First-principles data

formula	system	method	remark	Co 2p3/2 XPS peak position on a Fermi-referenced binding-energy scale calibrated with one measured line [eV]
adsorbate-free Co(0001)	surface Co atom (bonded to 9 Co, and to Cl and Mo of the adsorbate; level with the adsorbate-free surface's top heavy atom; one of 4 alike) beside reacted MoCl5 (split into Cl4Mo (on Co) and Cl (on Co)), areal coverage of 1.19 per square nanometer	RPBE ΔSCF on r2SCAN+rVV10 geometries	its lab check passed, but had no case like this; its calibration, in a metal, may not carry over; other products may be lower; about the mean of a spin-split line	777.97
Si-terminated bare CoSi<sub>2</sub>(111) surface (outermost trilayer Si-Co-Si)	surface Co atom (bonded to 7 Si, and to Cl of the adsorbate; 0.5 Å below the adsorbate-free surface's top heavy atom) beside reacted SiMe2Cl2 (split into C2H6ClSi (on Co) and Cl (on Co and Si)), areal coverage of 0.91 per square nanometer	RPBE ΔSCF on r2SCAN+rVV10 geometries	its lab check passed, but had no case like this; its calibration, in a metal, may not carry over; other products may be lower	778.32